Calculations on a tetragonal Ba₄HfTi₃O₁₂(211) slab (I4mm) with r²SCAN yield a surface energy of 1.08 J/m2.
With r2SCAN with independent particles and HSE06's gap, where absorption reaches 1 per μm, we obtain for tetragonal La₂W₃O₁₂ (P4̄2₁m) (gap: HSE06, wavelength: 589, thickness: 500) a photon energy at which absorption reaches 1 per μm of 6.22 eV.
Calculations on rhombohedral GaAl₄Sb₅ (R3m) with HSE yield a theoretical band gap of 1.37 eV. Experimentally, Al0.8Ga0.2Sb (alloy, F-43m) has a band gap of 1.49 eV (300 K, cast ingot, p-type 8.6e17 to 2.8e18 cm-3, optical).
With HSE, we obtain for monoclinic KTl₂LaS₃ (P2₁/m) a theoretical least direct gap of 2.40 eV.